Computed values

amorphous In-Ga-Zn oxide (In:Ga:Zn = 1:4:1), 48 Ga atoms, defect-free, quenched sample 8 / DFT (r2SCAN) (remark: such values missed their lab check; a learned potential made the glass) / mean size of the quadrupole coupling C_Q of ⁷¹Ga (over all) 16.4 MHz / mean size of the quadrupole coupling C_Q of ⁷¹Ga (over the 30 bonded to 4 O) 15.8 MHz / mean size of the quadrupole coupling C_Q of ⁷¹Ga (over the 14 bonded to 5 O) 16.0 MHz / mean size of the quadrupole coupling C_Q of ⁷¹Ga (over the 4 bonded to 6 O) 23.1 MHz
4H-SiC(11-20) with hydrogen surface termination, neutral P atom on C's site, 1.07 nm² surface cell / RPBE//r2SCAN+rVV10 (remark: r2SCAN+rVV10 missed its lab check) / segregation energy from the fifth atomic layer to the top atomic layer (negative if favourable) -1.06 eV / segregation energy from the fifth atomic layer to the second atomic layer (negative if favourable) -0.37 eV / segregation energy from the fifth atomic layer to the third atomic layer (negative if favourable) -0.03 eV / segregation energy from the fifth atomic layer to the fourth atomic layer (negative if favourable) -0.02 eV / segregation energy from the fifth atomic layer to the top atomic layer, with that site's H gone to the gas as ½ H2 (negative if favourable) -2.60 eV
short-circuited Ru(0001)/Hf0.5Zr0.5O2(111)/Ru(0001) capacitor with a polar Pca2_1 film, 6 cation planes thick, ordered alloy, hcp Ru strained to fit the film, abrupt single-domain model, polarization counted from cubic fluorite, with V in place of all the outermost cations and 1/2 O added for each outermost cation at its top interface, at the top electrode / LDA on r2SCAN+rVV10 geometries (remark: the same calculation in r2SCAN+rVV10 missed its lab check; sensitive to spin; includes any change in the interface's bonding) / change in the electron barrier on polarization switching (pointing away from the electrode minus toward it) -0.55 eV
β-Ga2O3 (C2/m) containing Bi_Ga defects at 6.3×10²⁰ cm⁻³ (1.67% of all Ga sites), r2SCAN cell dimensions of the dopant-free crystal, periodic neutral dopants on 6-coordinate sites with O ligands, spin-orbit effects excluded / LAK on r2SCAN geometries (remark: not checked against measurements) / calculated mean energy of the Bi s level in the gap (above the valence band edge) 1.27 eV / calculated bottom of the Bi s level in the gap (above the valence band edge) 1.21 eV / calculated top of the Bi s level in the gap (above the valence band edge) 1.28 eV / filling of the Bi s level in the gap 100 % / share on Bi of the Bi s level in the gap 28 %
CaTiO3 in the perovskite structure with 2 Bi and 2 Sc substituting for Ca and Ti, respectively, per 8 f.u., one quasirandom arrangement, vanishing stress tensor, sp. gr. P1, pseudocubic directions labeled so that a ≤ b ≤ c / DFT (LDA) (remark: not checked against measurements; the perovskite cell's tilts and polarity may come from its cation order) / mean bond angle at the anions that join octahedra 151.4 degrees / largest deviation of a cell angle from 90° 1.3 degrees
ruthenium (Ru) in P63/mmc, No. 194, argon interstitial, Ar partial pressure 1 bar, compound phases not considered / PBEsol on rescaled r2SCAN geometries (remark: not checked against measurements; the small cell strains the interstitial, raising its energy) / log10 of the solubility in Ar atoms per host atom (100 °C) -193.7 / log10 of the solubility in Ar atoms per host atom (400 °C) -110.6 / log10 of the solubility in Ar atoms per host atom (800 °C) -72.1
amorphous In-Ga-Zn oxide (In:Ga:Zn = 3:2:1), In atom (bonded to 6 O at 2.09 to 2.28 Å), defect-free, quenched sample 8 / HSE06 on r2SCAN geometries (remark: such values missed their lab check, which had only other elements; a learned potential made the glass) / quadrupole coupling C_Q of ¹¹⁵In -204 MHz
dissociation of adsorbed SiCl4 into adsorbed SiCl3 and adsorbed Cl on the Si-terminated (110) surface of Mo3Si precovered with 7.4 Cl per nm², 1.35 nm² surface supercell / r2SCAN+rVV10//rev-vdW-DF2 (remark: the same calculation in rev-vdW-DF2 missed its lab check on clean surfaces' barriers; the layer rearranges into a higher form than its reference, and a lower one may exist) / activation barrier from the adsorbed reactant 1.91 eV / energy of the transition state relative to the gas-phase reactant 1.54 eV
otherwise H-covered Si0.25Ge0.75(001)-2×1, band of the symmetric Si-B stretch of BH2 bonded to two Si (one mode per cell) at the reacting site after the step B2H6(g) → BH3* + BH3(g) (at the two atoms of one dimer (bare Si and bare Si)), 2.5 nm² cell / DFT (PBEsol) (remark: the product may have lower forms) / mean length of the stretching bonds 2.059 Å
held-flat layered hexagonal Al0.75Sc0.25N with 6.25% O substituting on the anion sublattice and 2.08% charge-compensating vacancies on the cation sublattice, epitaxially strained to the (0001) plane of the wurtzite phase at +3% biaxial strain, single Al35Sc12N45O3 SQS / r2SCAN+rVV10 / mean Bader charge of Al 2.52 e / mean Bader charge of Sc 1.88 e / mean Bader charge of N -2.35 e / mean Bader charge of O -1.62 e
regular Si-N bond near the interface of nitrided SiO2 on Si0.75Ge0.25(110) strained to Si, 0.2 Å into the amorphous SiO2 from interface 1, total charge 0, reaction: Si-N + H2 → Si-H + H-N / r2SCAN+rVV10 (remark: one path at one site in one model; may include a change elsewhere in the stack; not checked against measurements) / forward barrier 1.02 eV / reverse barrier 1.83 eV / reaction energy (final less initial state) -0.81 eV
TiO2(001) (anatase, initially bare) after HF adsorption to a surface coverage of 3.1 per square nanometer, reaction HF(g) → HF(surface, split or whole), surface unit cell of 1.28 nm² / RPBE//r2SCAN+rVV10 (remark: not checked against measurements; a rebuilt layer, which a real surface needn't reach; the starting surface has a lower form) / mean reaction energy (from zero up to this coverage) -1.69 eV / mean reaction energy (from 1.6 per nm² up to this coverage) -1.25 eV
the aqueous cleavage of the Ge-Si bond of Ge(SiH3)(OH)2-SiH3 (a cluster model of SiGe) by water, 4 further explicit waters, in pure water, associative path / ωB97M-V/SMD//B3LYP-D4 (remark: this method missed its lab check) / Gibbs energy of the reactant complex relative to the separated reactants (25 °C) 15.3 kJ/mol / Gibbs energy of the first intermediate relative to the separated reactants (adduct, 25 °C) 90.3 kJ/mol / Gibbs energy of the second transition state relative to the separated reactants (Ge-Si breaks, 25 °C) 153.4 kJ/mol / Gibbs energy of the second intermediate relative to the separated reactants (with the bond broken and a new group on the center, 25 °C) 149.4 kJ/mol / Gibbs energy of the third transition state relative to the separated reactants (H transfer, 25 °C) 157.3 kJ/mol / Gibbs energy of the product complex relative to the separated reactants (25 °C) -13.6 kJ/mol
SiH3(NiPr2) on pristine TiN(111) with an outermost Ti layer, undissociated, 1.08 molecules/nm² / r2SCAN+rVV10 (remark: this method missed its lab check; the slab's magnetism is unchecked; the slab's magnetism is probably much exaggerated; at best metastable, as a reacted form is lower in r2SCAN+rVV10) / adsorption energy (negative if bound) -3.08 eV
β-Ga2O3 in C2/m, Pb on Ga's site, charge 0, spin 1/2, on the Ga site with 6 O at a mean 2.00 Å, about Cs symmetry, nucleus: Ga with 4 O at 1.81 to 1.85 Å, 3.44 Å from the atom with the most spin, mean of 2 alike / r2SCAN on HSE06 geometries (remark: this charge is never the stable one) / quadrupole coupling eQVzz/h of ⁶⁹Ga 22.2 MHz / net spin on the atom (in its Voronoi cell) 0.005 electrons
MgO in Fm-3m, Pd on Mg's site, net spin 1 μB at charge -1 and 0 μB at charge -2 / DD-r2SCAN (remark: such values missed their lab check) / emission width at 0 K (hole capture at charge -2) 0.63 eV